Calculated properties

formula & space group & case & functional & remark & result \\
\hline
bismuth selenide chloride & #62 & +2.25% shear strain between [010] and [001] & PBE+D3(BJ) & - & harmonic mean of the directional hole effective masses 1.087 m₀; energy difference ΔE with respect to the unstrained lattice 0.910 meV per atom; shearing stress (τ) 0.454 GPa \\
Cd2ZnCl6 & P-3m1 & +3% uniaxial strain along [11-20] & r2SCAN+D3(BJ) & doubtful & harmonic mean of the directional hole effective masses 1.376 m₀ \\